DFT results

## CsRbSrSi4 [P2_13]
DFT (r2SCAN) results
volume: 32 Å³/atom